When a single Cu atom adsorbed on Ru(0001) at a biaxial strain of −3% is calculated with r2SCAN+rVV10, the distance to the nearest Ru atom (at the easiest hop's saddle) is 2.43 Å, the height above the clean surface's outermost atom (at the easiest hop's saddle) is 2.01 Å, the Bader charge (at the easiest hop's saddle) is 0.11 e and the magnitude of its Hirshfeld spin moment (at the easiest hop's saddle) is 0.00 μB.
When a single Cu adatom on a 2-ML pseudomorphic Ru film on Cu(111) is calculated with DFT-PBEsol (remark: the adatom is partly embedded, or the surface buckles under it; probably depends on the cell's size; the added element's arrangement is assumed), the distance to the nearest Ru atom (at its lowest site) is 2.50 Å, the height above the clean surface's outermost atom (at its lowest site) is 1.89 Å, the Bader charge (at its lowest site) is 0.09 e and the magnitude of its Hirshfeld spin moment (at its lowest site) is 0.00 μB.